First-principles data

- orthorhombic Ni$_5$Zn$_4$Si$_2$ (1 0 0) surface [Immm, no. 71], slab: large: learned potential, on a structure that it relaxed and DFT didn't COOH adsorption energy from a machine learning potential (structure relaxed with that potential, not DFT) -0.94 eV, HCOO adsorption energy from a machine learning potential (structure relaxed with that potential, not DFT) -1.58 eV, adsorption energy of COOH relative to that of HCOO from a machine-learned interatomic potential (geometry optimized with the potential, not with DFT) 0.64 eV